First-principles data

When Y4AuPTe2 [P2/m] is calculated with r²SCAN+rVV10, the unscreened free-carrier plasma energy ħω_p is 2.60 eV, the lowest principal unscreened plasma frequency is 2.42 eV, the lowest bulk plasmon energy is 15.36 eV, the solar absorptance α$_s$ (opaque) is 59 %, the visible transmittance T$_{vis}$ at a film thickness of 10 nm is 61 % and the width of the energy range where the principal components of Re ε differ in sign is 0.00 eV.

We ran r2SCAN meta-GGA on tetragonal CaSc$_4$Ir$_5$ [P4/mmm, no. 123] and found that its unscreened free-carrier plasma energy ħω_p is 5.18 eV, its lowest principal unscreened plasma frequency is 4.92 eV, its lowest bulk plasmon energy is 12.07 eV, its localized surface plasmon resonance quality factor −ε$_1$/ε$_2$ at 633 nm is 1.0, its solar absorptance α$_s$ (opaque) is 35 % and its visible transmittance T$_{vis}$ at a film thickness of 10 nm is 44 %.